1. LiGeSbO5 (space group Cc): HSE06 calculated energy gap 4.32 eV